Calculated properties

HSE06 predicts that HfO2:Eu (Pca2₁, 6.25% cation-site substitution, 1.56% of O sites vacant for charge balance) (stress-free, one quasi-random Hf30Eu2O63 cell) (remark: not checked against measurements) has a bulk modulus K (VRH) of 208 GPa and a shear modulus (Voigt–Reuss–Hill average) of 107 GPa.
r2SCAN+rVV10 gives monoclinic Hf0.5Zr0.5O2, space group P21/c, doped with iron (6.25% of cation sites) and containing 1.56% compensating oxygen vacancies (stress-free, one quasi-random Hf15Zr15Fe2O63 cell) (remark: not checked against measurements) a bulk modulus K (VRH) of 183 GPa and a shear modulus (Voigt–Reuss–Hill average) of 92 GPa.
r2SCAN+rVV10 gives tetragonal (P42/nmc) ZrO2 with Bi on 12.5% of the cation sites and compensating vacancies on 3.12% of the O sites (stress-free, one quasi-random Zr28Bi4O62 cell) (remark: not checked against measurements; the tetragonal cell is distorted, and is tetragonal only on average) a bulk modulus K (VRH) of 182 GPa and a shear modulus (Voigt–Reuss–Hill average) of 66 GPa.
HSE06 gives polar orthorhombic (Pca21) ZrO2 with Sc on 12.5% of the cation sites and F on 6.25% of the anion sites (stress-free, one quasi-random Zr28Sc4O60F4 cell) (remark: not checked against measurements) a bulk modulus K (VRH) of 198 GPa and a shear modulus (Voigt–Reuss–Hill average) of 103 GPa.
PBEsol predicts that polar orthorhombic (Pca21) ZrO2 with Ga on 6.25% of the cation sites and Ta on 6.25% of the cation sites (stress-free, one quasi-random Zr28Ga2Ta2O64 cell) (remark: not checked against measurements) has a bulk modulus K (VRH) of 192 GPa and a shear modulus (Voigt–Reuss–Hill average) of 95 GPa.
r2SCAN+rVV10 predicts that Hf0.5Zr0.5O2:Nd (Pca2₁, 12.5% cation-site substitution, 3.12% of O sites vacant for charge balance) (stress-free, one quasi-random Hf14Zr14Nd4O62 cell) (remark: not checked against measurements) has a bulk modulus K (VRH) of 199 GPa and a shear modulus (Voigt–Reuss–Hill average) of 87 GPa.
r2SCAN+rVV10 predicts that polar orthorhombic (Pca21) Hf0.5Zr0.5O2 with Al on 6.25% of the cation sites, Ga on 6.25% of the cation sites and compensating vacancies on 3.12% of the O sites (stress-free, one quasi-random Hf14Zr14Al2Ga2O62 cell) (remark: not checked against measurements; the polar phase is strongly distorted) has a bulk modulus K (VRH) of 190 GPa and a shear modulus (Voigt–Reuss–Hill average) of 82 GPa.
HSE06 predicts that Pca2₁ ZrO2 with In on 6.25% and Nb on 6.25% of the cation sites (stress-free, one quasi-random Zr28In2Nb2O64 cell) (remark: not checked against measurements) has a bulk modulus K (VRH) of 192 GPa and a shear modulus (Voigt–Reuss–Hill average) of 103 GPa.
r2SCAN+rVV10 gives polar orthorhombic ZrO2 (space group 29) with a cation-site Ge fraction of 6.25% (stress-free, one quasi-random Zr30Ge2O64 cell) (remark: not checked against measurements) a bulk modulus K (VRH) of 193 GPa and a shear modulus (Voigt–Reuss–Hill average) of 93 GPa.